First-principles data

We ran r2SCAN on hexagonal CoNiSi (space group No. 189) and found that its E_form is -0.36 eV/atom.